First-principles data

[r2SCAN ΔSCF on r2SCAN+rVV10 geometries] Ru(0001)-p(2×2)-O (θ = 1/4, hcp sites), surface Ru atom (bonded to O, H and 9 Ru; 1.2 Å below the adsorbate-free surface's top heavy atom; one of 3 alike) beside intact adsorbed SiH(NMe2)3, coverage 0.99 × 10¹⁴ cm⁻² (remark: its lab check passed, but had no case like this; at best metastable, as a reacted form is lower): EB(Ru 3d5/2) (EF = 0, calibrated to one experimental line) = 279.94 eV, XPS chemical shift of Ru 3d5/2 from the substrate component = -0.05 eV, ΔBE_initial(Ru 3d5/2) vs. substrate peak = 0.05 eV, core-hole screening contribution to the Ru 3d5/2 BE shift relative to the substrate signal = -0.10 eV
[RPBE ΔSCF on r2SCAN+rVV10 geometries] clean (110) surface of RuAl, surface Ru atom (bonded to 6 Al and 4 Ru, and to Cl and Mo of the adsorbate; 0.2 Å above the adsorbate-free surface's top heavy atom) beside reacted MoOCl4 (split into Cl3MoO (on Al and Ru) and Cl (on Al and Ru)), coverage 1.00 × 10¹⁴ cm⁻² (remark: its lab check passed, but had no case like this; its calibration, in a metal, may not carry over; other products may be lower): EB(Ru 3d5/2) (EF = 0, calibrated to one experimental line) = 278.93 eV